DFT results

1. rutile germanium oxide (space group P42/mnm), pair made of a fluorine-on-oxygen substitution and an arsenic-on-germanium substitution, charge +1, spin 1/2, about Cs symmetry, nucleus: O with 3 Ge at 1.87 to 1.91 Å, 4.33 Å from the atom with the most spin, mean of 2 alike: HSE06 (remark: this charge is never the stable one) isotropic part of the ¹⁷O hyperfine tensor -14.2 MHz, ¹⁷O anisotropic HFCC A_aniso (A∥ = A_iso + 2A_aniso) -1.77 MHz, ¹⁷O nuclear quadrupole coupling e²Qq/h 8.09 MHz, electric field gradient asymmetry parameter 0.06, net unpaired spin inside the atomic Voronoi polyhedron 0.011 electrons, net s-electron spin within the atom's projector augmented-wave sphere 0.002 electrons
2. trinickel aluminide (space group Pm-3m), Cu₃Au-type, simple shear on the (111) plane in the [11-2] direction, other stress components relaxed: PBEsol (remark: not checked against measurements; in PBEsol an instability sets in before the peak) engineering shear strain γ at the ideal shear strength 17.5 %
3. a shorted capacitor of polar (Pca21) Hf0.5Zr0.5O2 (001) between W(110) electrodes, 8 cation planes thick, ordered alloy, bcc W strained to fit the film, abrupt single-domain model, polarization counted from cubic fluorite, with Ti in place of the metal of the electrode's first plane at its top interface, at the top electrode: TASK on r2SCAN+rVV10 geometries (remark: the same calculation in r2SCAN+rVV10 missed its lab check; a band edge is near the Fermi level in r2SCAN+rVV10, so carriers may spill into the film; electrons in the film probably pin an interface's barrier; includes any change in the interface's bonding) ΔΦB for electrons (P away from electrode − P toward electrode) 1.14 eV
4. alpha-quartz SiO2 (space group P3221), S on O's site next to interstitial O, charge -1, spin 1/2, about C1 symmetry, nucleus: O with 2 Si at 1.61 to 1.62 Å, 2.8 Å from the atom with the most spin: HSE06 (remark: this charge is never the stable one) spin-up minus spin-down p occupation in the atom's PAW sphere 0.010 electrons
5. adsorbate-free Cu(111), band of the bend of CH bonded to two C and Cu (mixed with the bend of CH bonded to two C; the 2nd highest in wavenumber of 8 such; one mode per cell) at the reacting site after the step RuCp2 → Ru(C5H5)* + C5H5*, slab model with a cell area of 0.9 nm²: rev-vdW-DF2 (remark: not checked against measurements; the product may have lower forms) out-of-plane IR intensity per cell 0.0 km/mol
6. hydrogenated amorphous silicon carbonitride (SiCN:H) with 21% H (modelled as Si46N32C26H28), reaction Si-H + H2 → Si-H + H2 of one molecule with one Si-H bond, at one 1.46 Å bond picked as typical, with the attacked Si bonded to 1 H and 3 N, and the leaving H to 1 Si: transition-state theory on r2SCAN+rVV10 (remark: not checked against measurements; the glass is a bond-switching model; other bonds change too; this glass's gap and easiest reactions may be those of defects; no tunnelling or back reaction) log10(k/s⁻¹) at 400 °C, with the molecule already next to the bond -5.5, log10 of the rate in s⁻¹, normalized per bond, at the equilibrium gas loading for 1 bar and 400 °C -12.1, log10(k/s⁻¹) at 900 °C, with the molecule already next to the bond 1.7, log10 of the rate in s⁻¹, normalized per bond, at the equilibrium gas loading for 1 bar and 900 °C -4.2
7. 4H-SiC (space group P63mc), B on Si's site next to Mg on Si's site, 4H polytype, charge 0, spin 3/2, on the quasi-cubic site of Si and the quasi-cubic site of Si, about C1 symmetry, nucleus: C with 1 B at 1.77 Å and 3 Si at 1.89 to 1.90 Å, 2.62 Å from the atom with the most spin: r2SCAN on HSE06 geometries (remark: the ground state is unsure) net unpaired spin inside the atomic Voronoi polyhedron 0.116 electrons
8. a-InGaZnO (In:Ga:Zn = 3:2:1), O atom (bonded to 1 In, 1 Ga and 1 Zn; 2.57 Å from the defect) at an O vacancy holding one H (charge -1; as H on metal; the missing O was bonded to 1 In and 2 Ga; nearest metals Ga at 1.8 Å, In at 2.4 Å, Ga at 2.8 Å, In at 3.4 Å and Ga at 3.5 Å): r2SCAN (remark: not checked against measurements; a learned potential made the glass; it may ionize in a larger cell; metals trap two of the electrons, and in HSE06 such forms are almost never as stable as charge +1; without the cell's charged background, about 0.2 eV higher per unit of positive charge; with the core hole its sign may differ) initial-state oxygen 1s core-electron binding energy minus its mean value in the film without defects -0.17 eV, initial-state O 1s core-level binding energy shift relative to the same atom in the defect-free structure 0.28 eV